Computed values

| crystal | symmetry | case | functional | remark | result |
|---|---|---|---|---|---|
| In₂GaAl₃As₆ | No. 156 | B_{In} defect (site 2 of 2), 1 in 8 | DFT-r2SCAN | - | substitution energy 1.57 eV |
| MgSc₂Ni(110) surface | No. 123 | 9.0 Å film | DFT (LDA) | doubtful: it includes the strain energy of another functional's geometry | specific surface energy 1.28 J/m^2 |